Simulation summary

## zero-bias MIM junction of FE ZrO₂(001) (Pca2_1) with W(110) on both sides, 8 cation planes thick, bcc W strained to fit the film, abrupt single-domain model, polarization counted from cubic fluorite, with 1/2 O added for each outermost cation at its top interface, polarized away from the top interface
RPBE on r2SCAN+rVV10 geometries results
remark: not checked against measurements
internal electric field along the film normal (positive along the polarization): 2.2 MV/cm

## a shorted capacitor of monoclinic (P21/c) HfO2 (001) between Ta-ended TaN(111) electrodes, 8 cation planes thick, clamped to the polar phase's lattice, twofold axis a along the polar phase's long axis, rock-salt TaN strained to fit the film, abrupt single-domain model
RPBE on r2SCAN+rVV10 geometries results
remark: not checked against measurements
out-of-plane electric field strength in the film: 0.0 MV/cm